First-principles data

Crystal & Case & Theory & Remark & O-H separation at the saddle point (bond formed in the reaction) [Å] & r(O-H) at the TS, bond broken [Å] & O–Ru distance at the saddle point, shorter of two bonds broken by the reaction [Å] & O–Ru distance at the saddle point, longer of two bonds broken by the reaction [Å] & Lower bound on the imaginary frequency of the transition state [cm^-1] \\
\hline
clean RuO$_2$(110) & etch step *OH + *OH → *O + H2O(g) (H2O forming from OH and a neighbouring OH; once the site has reacted with 2 HCl), 1.18 nm² supercell & r2SCAN+rVV10 & r2SCAN+rVV10's magnetism here may be an artefact & 1.31 & 1.20 & 2.06 & 3.07 & 1432 \\